Calculated properties

clean Ir(111) surface, band of the C-C stretch of CH bonded to two C and Co (mixed with the bend of CH bonded to two C and Co; the higher in wavenumber of 2 such; 2 modes per cell) at the reacting site after the step CoCp(CO)2 → Co(C5H5)(CO)* + CO*, simulation cell of 1.0 nm² / rev-vdW-DF2 (remark: not checked against measurements; the product may have lower forms) / infrared intensity (per cell, field normal to the surface): 0.4 km/mol
clean 2×1-reconstructed Si(001) surface, band of the wag of SiH2 bonded to C and Ge (mixed with the rock of CH3 bonded to Si; Si-C stretch of CH3 bonded to Si; one mode per cell) at the reacting site after the step SiH3CH3(g) → SiH2CH3* + H* (at the two atoms of one dimer (bare Si and bare Ge)), simulation cell of 2.4 nm² / r2SCAN+rVV10 (remark: not checked against measurements; the product may have lower forms) / infrared intensity (per cell, field normal to the surface): 7.3 km/mol
β-Si3N4(0001) (NH2: 6.0 nm⁻², NH: 6.0 nm⁻²), band of the rock of CH3 bonded to Si (mixed with the bend of NH bonded to two Si; the 3rd highest in wavenumber of 3 such; one mode per cell) at the reacting site after the step N-H* + SiMe3Cl → N-SiMe3* + HCl, simulation cell of 1.5 nm² / r2SCAN+rVV10 (remark: not checked against measurements; the product may have lower forms; less sure, as it couples to atoms that were held) / infrared intensity (per cell, field normal to the surface): 0.6 km/mol
amorphous SiO2 surface model (OH coverage = 4.1 nm⁻²), band of the O-H stretch of OH bonded to Si (one mode per cell) at the reacting site after the step O-H* + O-Ru(EtCp)* → (O)2Ru* + EtCpH (earlier: Ru(EtCp)(dmpd) binds at O-H and loses dmpd as Hdmpd; dmpd = 2,4-dimethylpentadienyl), simulation cell of 1.5 nm² / DFT (PBEsol) (remark: not checked against measurements; one small patch, and a learned potential made the glass; the product may have lower forms) / infrared intensity (per cell, field normal to the surface): 2.1 km/mol
bare Mo(110), band of the rock of CH3 bonded to Ga and Mo (the lower in wavenumber of 2 such; one mode per cell) at the reacting site after the step GaMe3 → GaMe2* + Me*, 1.1 nm² cell / rev-vdW-DF2 (remark: not checked against measurements; the product may have lower forms) / infrared intensity (per cell, field normal to the surface): 2.3 km/mol
H–Ge(100)(2×1) with one Ge–H bond per dimer atom, band of the C-H stretch of CH3 bonded to N (the higher in wavenumber of 2 such; one mode per cell) at the reacting site after the step Ge-H* + Hf(NEtMe)4 → Ge-NEtMe* + HfH(NEtMe)3, simulation cell of 1.3 nm² / rev-vdW-DF2 (remark: not checked against measurements; the product may have lower forms) / infrared intensity (per cell, field normal to the surface): 23 km/mol
(0001)-oriented α-Al2O3 with a hydroxylated surface (15.3 bridging OH sites/nm²), band of the umbrella of CH3 bonded to Si (3 modes per cell) at the reacting site before the step O-SiMe3* + ZnEt2 → O-ZnEt* + SiMe3Et (earlier: SiMe3(NMe2) binds at O-H and loses NMe2 as HNMe2), simulation cell of 1.4 nm² / DFT (PBEsol) (remark: not checked against measurements) / infrared intensity (per cell, field normal to the surface): 33 km/mol
p(2×2)-O on Ru(0001) at a quarter monolayer in hcp hollows, band of the umbrella of CH3 bonded to C (one mode per cell) at the reacting site after the step Pt(MeCp)Me3 → Pt(MeCp)Me2* + Me*, simulation cell of 1.0 nm² / DFT (PBEsol) (remark: not checked against measurements; the product may have lower forms) / infrared intensity (per cell, field normal to the surface): 1.1 km/mol
hydroxylated monoclinic HfO2(-111), with 2.3 terminal OH and 2.3 bridging OH per nm², band of the umbrella of CH3 bonded to S (one mode per cell) at the reacting site after the step OH* + MeSO3H → O3SMe* + H2O, 1.3 nm² cell / rev-vdW-DF2 (remark: not checked against measurements; the product may have lower forms) / infrared intensity (per cell, field normal to the surface): 10 km/mol
otherwise clean Si0.25Ge0.75(001)-2×1, band of the bend of SiH bonded to three Ge (2 modes per cell) at the reacting site before the step H* + H* → H2(g) (at neighbouring atoms of two dimers in one row (Si-H and Si-H)), simulation cell of 2.5 nm² / DFT (PBEsol) (remark: not checked against measurements; rough, from few k-points) / infrared intensity (per cell, summed over both in-plane directions): 380 km/mol
ZB ZnS(110) at a coverage of 1 H2S per top-layer Zn (2/3 as H2S*, 1/3 as SH* + H*), band of the wag of SH2 bonded to Zn (the lower in wavenumber of 2 such; one mode per cell) at the reacting site before the step S-H* + MoO2Cl2 → S-MoO2Cl* + HCl, simulation cell of 1.2 nm² / DFT (PBEsol) (remark: not checked against measurements; rough, from few k-points) / infrared intensity (per cell, summed over both in-plane directions): 3.2 km/mol
(10-10) face of AlN whose topmost Al atoms each carry one OH and whose topmost N atoms each carry one H, band of the antisymmetric Hf-N stretch of N bonded to two C and Hf (mixed with the rock of CH3 bonded to N; skeletal bend at N bonded to two C and Hf; 2 modes per cell) at the reacting site after the step O-H* + Hf(NMe2)4 → O-Hf(NMe2)3* + HNMe2, simulation cell of 0.9 nm² / r2SCAN+rVV10 (remark: not checked against measurements; noisy force constants; the product may have lower forms) / infrared intensity (per cell, field normal to the surface): 3.3 km/mol